DFT results

[r2SCAN] Rh4Mn3Er2B6 (space group R-3m): ΔEf = -0.48 eV per atom
[r2SCAN+rVV10] GeMoO5 (space group P2_1/c): volume = 10.7 Å3/atom